rutile MgF2 (P42/mnm), (101) surface, 5.2 Å film
functional: r²SCAN
surface energy: 0.88 J/m2

TaW2C3 (P-6m2), (11-20) surface, 7.3 Å film
functional: r²SCAN
remark: doubtful: it includes the strain energy of another functional's geometry
surface energy: 3.56 J/m2

alpha-PbO2-type SnO<sub>2</sub>, (010) facet, film thickness 8.7 Å
functional: revPBE+D3(BJ)
remark: doubtful: it includes the strain energy of another functional's geometry
surface energy: 1.70 J/m2

ScAlO<sub>3</sub> (No. 161), (11-20) facet, film thickness 7.6 Å
functional: MACE-MPA-0 (machine-learned potential)
surface energy: 1.41 J/m2

NiCoS2 (P-3m1), (10-10) surface, 5.8 Å film
functional: MACE-MPA-0 (machine-learned potential)
surface energy: 0.39 J/m2

marcasite NaO<sub>2</sub>, (010) facet, film thickness 5.6 Å
functional: PBEsol
surface energy: 0.36 J/m2

ZnGeN2 (R-3m), (10-10) surface, 5.1 Å film
functional: r²SCAN
surface energy: 1.49 J/m2

ordered PbS<sub>0.5</sub>Se<sub>0.5</sub> (No. 166), (11-20) facet, film thickness 6.4 Å
functional: PBEsol
surface energy: 0.61 J/m2